## ZnPb4S4Se (space group R3m)
WC results
remark: doubtful: it includes the strain energy of another functional's geometry
E_f: -0.56 eV atom⁻¹

## rhombohedral Co-Ag-Au compound CoAgAu5 (space group R3m), alternating spin-up and spin-down (0001) planes
PBEsol results
N(E) within ~0.4 eV of EF: 0.575 states/eV per atom
highest spin magnetic moment among all atomic sites: 1.866 μB

## tetragonal V-Fe-Ni compound VFe6Ni7 (space group P4/mmm)
BEEF-vdW results
N(E) within ~0.4 eV of EF: 0.785 states/eV per atom
spin polarization near the Fermi level: -27.71 %
highest spin magnetic moment among all atomic sites: 2.579 μB

## tetragonal ordered NdIn0.5Ga0.5 (space group P4/mmm)
PBEsol+SOC results
highest spin magnetic moment among all atomic sites: 3.143 μB
maximum magnitude of the site-projected orbital moment: 1.855 μB

## tetragonal Cr-W-Mn-Rh compound CrWMn2Rh12 (space group I4/mmm)
r2SCAN results
average volume per atom: 13.8 A^3/atom

## monoclinic Ta-Co compound TaCo (space group P21/m)
r2SCAN results
crystal density: 14.15 g/cm^3
average nearest-neighbour interatomic distance: 2.529 angstrom
unit cell dimension a: 3.013 angstrom
lattice parameter b: 3.939 angstrom
c: 4.976 angstrom
β (conventional cell): 107.6 deg

## RuIrNi3Al5 (space group P4mm)
MS1 results
average volume per atom: 12.4 A^3/atom

## trigonal cadmium mercury zinc telluride (Cd3Hg2ZnTe6) (space group P3m1), (0001)-plane biaxial strain: +2.4%
Stillinger-Weber (force field) results
E_strain: 9.258 meV atom⁻¹
average in-plane stress (σxx + σyy)/2 (tensile > 0): 1.842 GPa